formula & space group & method & phonon energy below which half of the resistivity at 77 K lies [meV] \\
\hline
orthorhombic Ti$_{3}$ZnO & Cmcm & r2SCAN meta-GGA & 19 \\